{"formula": "an isolated pair of neutral V and Fe atoms", "case": "lowest electronic state found, relative to the separate atoms", "xc": "scalar-relativistic CCSD(T)", "remark": "not checked against measurements", "energy relative to the separated atoms at R = 1.2 Å [eV]": 13.41}
{"formula": "amorphous SiO2 on amorphous InGaZnO4 (model 2)", "case": "O vacancy with added 2 F (charge 0; 2.9 Å into the amorphous InGaZnO4 from the interface; nearest its centre are F at 1.1 Å, F at 1.3 Å and Ga at 2.0 Å) in a stack", "xc": "PBEsol on HSE06 geometries", "remark": "atoms' shifts narrowly missed their lab check; one small model of the interface; includes a wider rearrangement of the stack", "defect-induced ΔE_B(O 1s) (initial state, one atom 3.3 Å from the defect center, highest of 3 distinct values there) [eV]": 0.07, "defect-induced initial-state O 1s CLS of a single atom at 3.4 Å from the centre of the defect [eV]": 0.26, "defect-induced initial-state Zn 2p CLS of a single atom at 3.4 Å from the centre of the defect [eV]": 0.07, "defect-induced initial-state O 1s CLS of a single atom at 3.8 Å from the centre of the defect [eV]": -0.01, "defect-induced initial-state O 1s CLS of a single atom at 3.9 Å from the centre of the defect [eV]": 0.18, "defect-induced initial-state O 1s binding-energy shift averaged over 2 atoms 4.0 Å from the defect center [eV]": -0.14}
{"formula": "a 6-atom Ni cluster on θ-TaN(0001), with a full layer of NH in the places of the next N", "case": "lowest form found, unreacted with the surface", "xc": "r²SCAN+rVV10", "remark": "this method missed its lab check; a lower flat form between the capping groups may have been missed; a much lower form may have been missed; a larger cell may hold a lower, longer shape; rests on an intact structure that is metastable against reacting with the surface; the program warned about an electronic state; the slab's magnetism may be an artefact; a cluster changed between flat and heaped in this method; an idealized termination", "energy cost of dividing into two surface-bound clusters with 3 and 3 atoms [eV]": 1.06}
{"formula": "a free-standing (010) film of 10 cation layers cut from β (C2/m) Ga2O3", "case": "indexed on a 12.2 × 3.0 × 5.8 Å cell, at -2% biaxial strain, bare", "xc": "r²SCAN+rVV10", "remark": "this method missed its lab check", "cation layer 1–2 spacing change vs. bulk (layer 1 at surface, avg. of both sides) [%]": 14.6, "cation layer 2–3 spacing change vs. bulk (layer 1 at surface, avg. of both sides) [%]": -4.8, "cation layer 3–4 spacing change vs. bulk (layer 1 at surface, avg. of both sides) [%]": 3.2, "cation layer 4–5 spacing change vs. bulk (layer 1 at surface, avg. of both sides) [%]": -1.3, "cation layer 5–6 spacing change vs. bulk (layer 1 at surface, avg. of both sides) [%]": 1.3}
{"formula": "(111)-oriented SrTiO₃/CaHfO₃ perovskite superlattice", "case": "2 and 2 cation planes in turn, stress-free, space group R3, pseudocubic axes a ≤ b ≤ c", "xc": "r²SCAN+rVV10", "remark": "not checked against measurements; omits the quantum motion that keeps real SrTiO3 non-polar", "mean polar off-centring of titanium along the a axis [angstrom]": 0.085, "mean polar off-centring of titanium along the b axis [angstrom]": 0.085, "average Ti polar off-centering along c [angstrom]": 0.085}
{"formula": "an adlayer of acac on Ru(0001)", "case": "1.02 nm² cell, acac: acetylacetonate", "xc": "rev-vdW-DF2", "remark": "not checked against measurements", "E_f/adsorbate (mean) at 1.0 per nm², gas references CH₄, H₂O and H₂ [eV]": 3.55, "E_f/adsorbate (mean) at 2.0 per nm², gas references CH₄, H₂O and H₂ [eV]": 3.58, "E_f/adsorbate (mean) at 2.9 per nm², gas references CH₄, H₂O and H₂ [eV]": 3.94, "E_f/adsorbate (mean) at 3.9 per nm², gas references CH₄, H₂O and H₂ [eV]": 4.34, "E_f/adsorbate (mean) at 4.9 per nm², gas references CH₄, H₂O and H₂ [eV]": 4.72}
{"formula": "isolated system of one neutral sulfur atom and one neutral gallium atom", "case": "lowest electronic state found, classical scattering by the repulsive part of the potential, by centre-of-mass energy", "xc": "scalar-relativistic LDA", "remark": "not checked against measurements", "σ_m at 100 eV [Å²]": 3.16, "σ_m at 300 eV [Å²]": 1.86, "σ_m at 1000 eV [Å²]": 0.976, "σ_m at 3000 eV [Å²]": 0.462}
{"formula": "Br adatom on a bare RuAl(110) slab", "case": "coverage 1.00 per nm²", "xc": "vdW-DF2", "closest bonding distance of adsorbate Br to surface Ru [angstrom]": 2.71}
{"formula": "low-density a-InGaZnO₄ (ρ = 5.53 g/cm³)", "case": "Ga atom (bonded to 4 O at 1.83 to 1.88 Å), defect-free, quenched sample 8", "xc": "LAK on r²SCAN geometries", "remark": "such values missed their lab check; a learned potential made the glass", "⁷¹Ga quadrupolar coupling constant C_Q [MHz]": -10.5}
{"formula": "Si (silicon)", "case": "N-Pt pair (NSi–PtSi), charge 0, spin 1/2, about C1 symmetry, nucleus: Si with 4 Si at 2.35 to 2.37 Å, 3.83 Å from the atom with the most spin", "xc": "DD-PBE0 on HSE06 geometries", "remark": "this charge is never the stable one", "Voronoi atomic spin population ρ [electrons]": 0.044}
{"formula": "the gas-phase dissociation Al(iPr)3 → Al(iPr)2 + iPr", "xc": "r²SCAN-D4//ωB97X-D3(BJ)", "remark": "not checked against measurements", "energy required to break the bond at T = 0 K [eV]": 2.67}
{"formula": "atomic Cl adsorbed on amorphous SiO2 with 4.1 F per nm²", "case": "coverage 0.69 per nm²", "xc": "r²SCAN+rVV10", "remark": "one small patch, and a learned potential made the glass; the surface is metastable, as it has a lower form", "shortest adsorbate-surface Cl(ads)···O(surf) contact (non-bonded) [angstrom]": 2.66}
{"formula": "an isolated pair of neutral Rh and Lu atoms", "case": "lowest electronic state found, classical scattering by the repulsive part of the potential, Lu striking Rh at rest, by laboratory energy", "xc": "scalar-relativistic r²SCAN", "remark": "not checked against measurements", "S_n(E = 270 eV) [eV Å²]": 583, "S_n(E = 810 eV) [eV Å²]": 1190, "S_n(E = 2700 eV) [eV Å²]": 2380, "S_n(E = 8101 eV) [eV Å²]": 4050}
{"formula": "amorphous Al₂O₃ with 7.2 OH/nm²", "case": "reaction O-[C3H9Si]* + MoO2Br2 → O-MoOBr2(O[C3H9Si])* at a full inhibitor layer of (dimethylamino)trimethylsilane (bound by SiMe3(NMe2) + H* → SiC3H9* + C2H7N; 2.7 per nm²), 1.11 nm² cell, gas at 10 Pa", "xc": "transition-state theory on r²SCAN+rVV10", "remark": "not checked against measurements; one patch of a glass that a learned potential made; the slab has a lower form; with estimated vibrations", "log10 of the first-order pre-exponential factor for reaction of the adsorbed species in s⁻¹ at 400 °C": 13.2}
{"formula": "Si–N bond rupture upon H₂SO₄ attack on the silicon nitride model compound Si(NH₂)₃-NH₂ in aqueous media", "case": "3 further explicit waters, etchant at 1 mol/L, its parts already together, associative path", "xc": "ωB97M-V/C-PCM//B3LYP-D4", "remark": "this method missed its lab check; ωB97M-V's Si-N barriers are far below those from measured etch rates", "ΔG‡ at 25 °C (maximum rise in G from the reactants or any prior on- or off-path minimum) [kJ mol⁻¹]": 37.5, "log10 of the Eyring rate constant per bond (s⁻¹) at 25 °C and 1 M preassociated etchant": 6.2}
{"formula": "Hf-substituted wurtzite AlN (cation-site fraction 6.25%) with compensating cation vacancies (cation-site fraction 2.08%)", "case": "stress-free, one quasi-random Al44Hf3N48 cell, uniform polarization reversal through the layered hexagonal structure", "xc": "HSE06 on r²SCAN+rVV10 geometries", "calculated electronic band gap (at the transition state) [eV]": 4.23}
{"formula": "GaN (gallium(III) nitride)", "case": "Sn-vacancy pair (SnGa–VGa), charge -1, spin 1/2, about C1 symmetry, nucleus: Ga with 4 N at 1.92 to 1.95 Å, 1.93 Å from the atom with the most spin", "xc": "HSE06", "remark": "the isotropic part lacks core polarization", "⁶⁹Ga isotropic hyperfine coupling [MHz]": -97.2, "b(⁶⁹Ga) (axial hf term, A∥ = a + 2b) [MHz]": 3.20}
{"formula": "an isolated pair of neutral B and Ne atoms", "case": "lowest electronic state found, relative to the separate atoms", "xc": "scalar-relativistic r²SCAN", "remark": "not checked against measurements", "energy relative to the separated atoms at R = 0.6 Å [eV]": 87.49, "energy relative to the separated atoms at R = 0.7 Å [eV]": 48.69, "energy relative to the separated atoms at R = 0.8 Å [eV]": 27.80, "energy relative to the separated atoms at R = 0.9 Å [eV]": 16.43, "energy relative to the separated atoms at R = 1 Å [eV]": 10.14, "energy relative to the separated atoms at R = 1.1 Å [eV]": 6.580}
{"formula": "Ge (Fd-3m) with P on 3.12% of the Ge sites (1.4×10²¹ cm⁻³)", "case": "periodic array of neutral dopants, at the undoped r2SCAN lattice, no spin-orbit coupling, conduction band edge taken at L", "xc": "HSE06 on r²SCAN geometries", "remark": "not checked against measurements; the band edge that is followed isn't the host's outermost in this method", "calculated intrinsic band gap of the host material [eV]": 0.733}
{"formula": "amorphous GaZnO_x (Ga/Zn = 1/5)", "case": "Zn atom (neighbours O at 1.95, 1.98 and 2.04 Å; H at 1.69 Å; nearest metal Zn at 2.74 Å; 1.69 Å from the defect) at interstitial H (charge 0; as H on metal; nearest metals Zn at 1.7 Å, Zn at 1.7 Å, Ga at 2.9 Å, Zn at 3.0 Å and Zn at 3.1 Å)", "xc": "r2SCAN", "remark": "a learned potential made the glass; the structure isn't a minimum in HSE06; this form is never the stable one in HSE06", "s-orbital spin population in the atom's PAW sphere [electrons]": 0.002, "p contribution to the atom's net spin in its projector augmented-wave (PAW) sphere [electrons]": 0.020, "atomic d spin population ρ_d within the PAW radius [electrons]": 0.028}
{"formula": "H-transfer step from adsorbed CCCHCHCC to the Mo(321) surface, CCCHCHCC* → CCCHCCC* + H*", "xc": "rev-vdW-DF2", "stretched C-H bond length in the TS geometry (bond breaking) [angstrom]": 1.52, "magnitude of the TS imaginary frequency with the slab atoms held fixed [cm-1]": 1009, "net Bader charge on the adsorbate in the activated complex [e]": -2.83, "ΔZPE‡ (forward) [eV]": -0.16}
{"formula": "gaseous SiMe2(NiPr2)", "case": "name: (diisopropylamido)dimethylsilicon", "xc": "ωB97M-V//ωB97X-D3(BJ)", "remark": "not checked against measurements", "IE_v [eV]": 6.11, "ionization energy (adiabatic) [eV]": 5.09, "vertical electron affinity [eV]": 0.13, "AEA [eV]": 1.02, "vertical electron detachment energy of the anion [eV]": 1.64}
{"formula": "rock salt tantalum monocarbide", "xc": "r2SCAN", "remark": "not checked against measurements", "area fraction of open FS sheets [%]": 89, "fraction of the total Fermi surface area in closed electron pockets [%]": 11}
{"formula": "unimolecular decomposition of CF₃CH=CHF to CF₃CHCH + F in the gas phase", "case": "parent molecule: (E)-1,3,3,3-tetrafluoropropene", "xc": "B2GP-PLYP-D3(BJ)//ωB97X-D3(BJ)", "remark": "not checked against measurements", "energy required to break the bond at T = 0 K [eV]": 5.28}
{"formula": "isolated system of one neutral titanium atom and one neutral cadmium atom", "case": "lowest electronic state found, relative to the separate atoms", "xc": "scalar-relativistic r²SCAN", "remark": "not checked against measurements", "energy relative to the separated atoms at R = 0.3 Å [eV]": 7057.2, "energy relative to the separated atoms at R = 0.35 Å [eV]": 4747.9, "energy relative to the separated atoms at R = 0.4 Å [eV]": 3324.1, "energy relative to the separated atoms at R = 0.45 Å [eV]": 2399.5, "energy relative to the separated atoms at R = 0.5 Å [eV]": 1780.7, "energy relative to the separated atoms at R = 0.6 Å [eV]": 1012.8}
{"formula": "a-Si₃N₄ surface at coverages of 4.3 nm⁻² for NH₂ and 4.3 nm⁻² for NH", "case": "etch step (*N)2(*NH)Si(NH2) + HF(g) → (*N)2SiF(NH2)···*NH2 (HF adding across the Si-N back bond (to *NH)), at the Si that starts bonded to N at 1.71, N at 1.71, N at 1.81 and N at 1.85 Å, 1.16 nm² cell", "xc": "r²SCAN+rVV10", "remark": "one patch of a glass that a learned potential made; one site of one small amorphous model; the surface is metastable, as it has a lower form", "Hirshfeld atomic charge q(N) of the reacting atom at the TS [e]": -0.20, "Hirshfeld atomic charge q(F) of the reacting atom at the TS [e]": -0.37, "Hirshfeld atomic charge q(H) of the reacting atom at the TS [e]": 0.11}
{"formula": "OSG (SiCOH) with two methyl groups per three Si atoms (modeled as Si₂₇C₁₈O₄₅H₅₄)", "case": "reaction Si-CH3 + CH3OH → Si-OCH3 + CH4 of one molecule with one Si-CH3 bond, at one 1.83 Å bond picked as typical, with the attacked Si bonded to 3 O and 1 C, and the leaving C to 3 H and 1 Si at angles of 108°, 111° and 113° to the bond, in the product", "xc": "r²SCAN+rVV10", "remark": "the glass is a bond-switching model", "QTAIM charge of the attacked Si center [e]": 3.25, "q_Bader(O of the molecule) [e]": -1.39}
{"formula": "amorphous 1:3:2 indium-gallium-zinc oxide", "case": "Ga atom (bonded to 4 O; 2.47 Å from the defect) at an O vacancy holding one H (charge -1; as H on metal; the missing O was bonded to 1 In, 1 Ga and 1 Zn; nearest metals Zn at 1.8 Å, In at 2.3 Å, Ga at 2.8 Å, Zn at 3.2 Å and Ga at 3.5 Å)", "xc": "HSE06 on r²SCAN geometries", "remark": "such values missed their lab check; a learned potential made the glass; metals trap two of the electrons, and in HSE06 such forms are almost never as stable as charge +1; includes a lasting rearrangement of the glass", "⁷¹Ga quadrupolar coupling constant C_Q [MHz]": 21.5}
{"formula": "breaking of the Ge-Si bond in a cluster model of SiGe, GeH₃-SiH₃, on reaction with F⁻ in the aqueous phase", "case": "3 further explicit waters, etchant at 1 mol/L, an alternative to the lowest path found, direct path with no adduct", "xc": "r²SCAN-D4/SMD//B3LYP-D4", "remark": "this method missed its lab check; ωB97M-V's barriers for Ge and SiGe are far above those from measured etch rates", "effective activation Gibbs energy at 25 °C (maximum rise above the lowest preceding minimum, reactants included) [kJ mol⁻¹]": 168.5}
{"formula": "gas-phase reaction PtMe2(cod) + NH3 → PtMe(NH2)(cod) + CH4", "case": "cod: 1,5-cyclooctadiene", "xc": "transition-state theory on ωB97M-V//PBE0-D3(BJ)", "remark": "not checked against measurements; the barrier from the reactants' complex may be much higher", "log10 of the effective first-order rate constant in s⁻¹ for 100 Pa of coreactant at 200 °C": -15.8, "log10 of the effective first-order rate constant in s⁻¹ for 100 Pa of coreactant at 300 °C": -12.6, "log10 of the effective first-order rate constant in s⁻¹ for 100 Pa of coreactant at 400 °C": -10.4}
{"formula": "LiPt", "sg": "P6̄m2, #187", "xc": "r²SCAN + Boltzmann transport", "remark": "this method missed its lab check", "electron-phonon resistivity at 673 K along [100] [μΩ·cm]": 7.72, "c-axis phonon-limited resistivity at 673 K [μΩ·cm]": 27.5, "orientationally averaged phonon-limited resistivity at 673 K [μΩ·cm]": 10.2}
{"formula": "the aqueous equilibrium [Ti(C2H3O2)(OH)3(H2O)] + C2H4O2 ⇌ [TiO(C2H3O2)2(H2O)2] + H2O", "case": "ligand, in any protonation state: acetate", "xc": "ωB97M-V/C-PCM//B3LYP-D4 with no outer waters", "remark": "not checked against measurements, and ωB97M-V/SMD's mean absolute error on binding constants is 8.1 log units", "common logarithm of the reaction equilibrium constant at 25 °C": 0.4}